At the r2SCAN+rVV10 level, AlSbTeSe2 (Pnma) shows a mean atomic volume of 26 Å³ per atom.